DFT results

the third transition state (TS3) in the aqueous H2O2 oxidation of the Ga-P bond of the Ga(OH)2(H2O)-PH2 cluster model of GaP (2 further explicit waters, etchant at 1 mol/L, multistep oxidation; at this point: P-O forms, Ga-P breaks, O-O breaks and H transfer) was studied in B3LYP-D4/C-PCM, where its Ga-P bond distance (bond to the leaving group) equals 2.911 angstrom and its magnitude of the unstable-mode frequency equals 568 1/cm.